Calculated properties

interstitial O near the HfO2/Ge(001) interface, 1.1 Å into the Ge from interface 1, the upper (001) face of Ge against HfO2, bonded to 2 Ge at charge +2, bonded to 1 Ge + 1 Hf at charge -2 / hybrid DFT (HSE06) (remark: one site in one model; one charge is only metastable; includes a wider rearrangement of the stack; not converged with the cell's size; this method missed its lab check) / transition level above valence band of Ge (+2/+1): 0.77 eV / transition level below conduction band of Ge (+2/+1): -0.11 eV / transition level above valence band of amorphous HfO2 (+2/+1): 2.65 eV / transition level below conduction band of amorphous HfO2 (+2/+1): 2.91 eV
O dangling bond with one Ge backbond close to the interface of GeO2 on Ge(110), 1.6 angstroms inside the GeO2 (amorphous) from interface 1 / hybrid DFT (HSE06) (remark: one site in one model; one charge is only metastable; the defect moves or rebonds away from this site; a nearby site is lower; a lower state of another sort isn't counted; its rebonding leaves an atom further out short of a bond; this method missed its lab check) / transition level above valence band of Ge (+1/0): -0.65 eV